First-principles data

- Fe$_3$Li$_2$O$_{14}$P$_4$ (space group P2$_1$/c, #14): r²SCAN+U m*$_{DOS}$ (electrons) 18 mₑ, effective conduction band density of states (300 K) 1.9e+21 per cm³, energy difference from the first conduction band to the next with the same spin 0.21 eV, effective hole mass 41 mₑ, hole DOS mass m$_{dh}$ 19 mₑ, effective valence band density of states (300 K) 2.1e+21 per cm³
- Cl$_6$InNiTl (space group P312, #149): r²SCAN+U+rVV10 m*$_{DOS}$ (electrons) 9.6 mₑ, effective conduction band density of states (300 K) 7.4e+20 per cm³, energy difference from the first conduction band to the next with the same spin 0.00 eV, effective hole mass 1.1 mₑ, hole DOS mass m$_{dh}$ 1.7 mₑ, effective valence band density of states (300 K) 5.7e+19 per cm³